First-principles data

hybrid DFT (HSE06) gives ScZrRhCu (space group F-43m) (at 3 GPa) an atomic volume of 16.9 A^3/atom.
DFT (PBEsol) predicts that In2GaN3 (space group P-3m1) has an atomic volume of 11.5 A^3/atom.
SevenNet-l3i5 (machine-learned potential) gives LaPdAg2 (space group R3m) an atomic volume of 22.6 A^3/atom.
DFT (r2SCAN) gives Ba₂Te₂SeS (space group P1, no. 1) (biaxial ε∥ = +2.4%, (001) plane) an atomic volume of 37.7 A^3/atom.
DFT (PBEsol) predicts that Al₂PdF₆ (space group Fm-3m, no. 225) (remark: doubtful: two programs disagree under PBEsol) has an atomic volume of 15.3 A^3/atom.
MACE-MPA-0 (machine-learned potential) predicts that Pt₂Cu₅Fe (space group I4/mmm, no. 139) (remark: not the ground state) has an atomic volume of 13.1 A^3/atom.
hybrid DFT (HSE06) predicts that K2GaYO4 (space group P2/m) has an atomic volume of 14.1 A^3/atom.
DFT (PBEsol) predicts that Au3InBi2 (space group I4/mmm) has an atomic volume of 24.1 A^3/atom.
PET-MAD-S 1.6 (machine-learned potential) predicts that K2Na4BiAs (space group Pmm2) has an atomic volume of 32.2 A^3/atom.
SevenNet-0 (machine-learned potential) predicts that BiMn₂BaAs (space group I4mm, no. 107) (remark: not the ground state) has an atomic volume of 23.8 A^3/atom.
PET-OMat-S (machine-learned potential) gives Ti2NbSi2 (space group P4/mbm) (+3% uniaxial strain along [110]) an atomic volume of 15.8 A^3/atom.
PET-OMat-S (machine-learned potential) predicts that MoLuO₄Cl (space group P-1, no. 2) (biaxial ε∥ = -1%, (001) plane) has an atomic volume of 16.8 A^3/atom.
MEAM (force field) predicts that Co4MnFe3 (space group Im-3m) has an atomic volume of 11.6 A^3/atom.
r²SCAN+D3(BJ)-ATM gives GaAl₂Ag₃Sc₃Li₃ (space group Imm2, no. 44) (biaxial ε∥ = +1%, (001) plane) an atomic volume of 16.6 A^3/atom.
DFT (LDA) gives GaHf₂C (space group P6₃/mmc, no. 194) an atomic volume of 15.5 A^3/atom.
DFT (PBEsol) gives CaInVF6 (space group P312) an atomic volume of 17.4 A^3/atom.